Simulation summary

Q: What does B2GP-PLYP-D3(BJ)//ωB97X-D3(BJ) give for the gas-phase dissociative electron attachment e⁻ + HtBu-amd → CH3C(NH)NC(CH3)3⁻ + tBu (parent molecule: N,N'-di-tert-butylacetamidine) (remark: not checked against measurements)?
A: The thermochemical threshold energy at 0 K is 1.17 eV.

Q: What does PBE0-D3(BJ)//ωB97X-D3(BJ) give for the production of SiH3O⁻ plus GaCl2 by dissociative attachment of a free electron to vapor-phase GaCl2(OSiH3) (remark: not checked against measurements)?
A: The thermochemical threshold energy at 0 K is 1.14 eV.

Q: What does ωB97M-V//ωB97X-D3(BJ) give for the gas-phase dissociative electron attachment e⁻ + GeCl3(NHMe) → GeCl3⁻ + NHMe (remark: not checked against measurements)?
A: The thermochemical threshold energy at 0 K is -0.59 eV.

Task: estimate the r2SCAN-D4//ωB97X-D3(BJ) result for the gas-phase dissociative electron attachment e⁻ + HfCl2(NH3) → HfCl(NH3)⁻ + Cl (remark: not checked against measurements; a ground state's spin is unsure).
Answer: thermochemical threshold energy at 0 K 4.83 eV

Q: What does B2GP-PLYP-D3(BJ)//ωB97X-D3(BJ) give for the gas-phase reaction e + ReOBr → ReO + Br⁺ + 2e (remark: not checked against measurements; a ground state's spin is unsure; lacks the spin-orbit correction)?
A: The thermochemical threshold energy at 0 K is 15.95 eV.

Q: What does B2GP-PLYP-D3(BJ)//ωB97X-D3(BJ) give for the gas-phase dissociative ionization e⁻ + SiBr2I → SiBr2⁺ + I + 2 e⁻ (remark: not checked against measurements)?
A: The thermochemical threshold energy at 0 K is 10.65 eV.

Task: estimate the r2SCAN-D4//ωB97X-D3(BJ) result for the gas-phase dissociative ionization e⁻ + Mo(NtBu)(OH) → Mo(OH)⁺ + NtBu + 2 e⁻ (remark: not checked against measurements).
Answer: thermochemical threshold energy at 0 K 12.49 eV

Task: estimate the PBE0-D3(BJ)//ωB97X-D3(BJ) result for the gas-phase dissociative ionization e⁻ + Ni(CO)(PF3) → Ni(PF3)⁺ + CO + 2 e⁻ (remark: not checked against measurements).
Answer: thermochemical threshold energy at 0 K 9.01 eV

Q: What does CCSD(T)//ωB97X-D3(BJ) give for the gas-phase reaction e + MoCl3 → MoCl2 + Cl⁺ + 2e (remark: not checked against measurements)?
A: The thermochemical threshold energy at 0 K is 16.83 eV.

Q: What does r2SCAN-D4//ωB97X-D3(BJ) give for the gas-phase dissociative ionization e⁻ + AlH2(nPr) → AlH2⁺ + nPr + 2 e⁻ (remark: not checked against measurements)?
A: The thermochemical threshold energy at 0 K is 10.25 eV.

Q: What does ωB97M-V//ωB97X-D3(BJ) give for the gas-phase dissociative electron attachment e⁻ + Ge(OH)(OtBu) → Ge(OtBu)⁻ + OH (remark: not checked against measurements)?
A: The thermochemical threshold energy at 0 K is 3.90 eV.

Q: What does PBE0-D3(BJ)//ωB97X-D3(BJ) give for the gas-phase electron-impact dissociative ionization e + SbO2 → SbO⁺ + O + 2e (remark: not checked against measurements)?
A: The thermochemical threshold energy at 0 K is 11.23 eV.